When a substitutional rhenium impurity at the hafnium site in monoclinic HfO2 (μ_tot(q = +3) = 0 μB, μ_tot(q = +2) = 1 μB) is calculated with HSE06, the (+3/+2) CTL above the VBM is 1.21 eV and the (+3/+2) CTL below the CBM is 4.50 eV.